formula & system & theory & remark & log10 of the rate constant of crossing the barrier in s⁻¹ (from the adsorbed state, 300 °C) & log10 of the rate constant of crossing the barrier in s⁻¹ (from the adsorbed state, 400 °C) \\
\hline
(101) face of α-cristobalite (SiO2) bearing 4.9 single silanols (≡Si–OH) per square nanometre & reaction OH* + EtOH → OEt* + H2O (surface group's replacement), simulation box cross-sectional area: 1.63 nm2 & transition-state theory on HSE06-D3(BJ)//r2SCAN+rVV10 with a ωB97M-V cluster correction & not checked against measurements & -0.5 & 1.4 \\
β-Si3N4(0001) with 6.0 NH2 and 6.0 NH per nm² & reaction N-SiH2(NHtBu)* + NH2 → N-SiH(NHtBu)* + NH3 (hydrogen abstraction by a radical; following N-H* + SiH2(NHtBu)2 → N-SiH2(NHtBu)* + tBuNH2; the grafted Si is bonded to one NH of the surface), 1.50 nm² cell & transition-state theory on HSE06-D3(BJ)//r2SCAN+rVV10 & not checked against measurements & 11.6 & 11.7 \\
2×1-reconstructed Ge(100) with SH and H sharing each dimer and no alternation of the SH side along the row & reaction S-H* + InMe3 → S-InMe2* + CH4 (first ligand exchange), slab model with a 1.28 nm² lateral cell & transition-state theory on r2SCAN+rVV10 & this method missed its lab check on barriers & 7.8 & 8.6 \\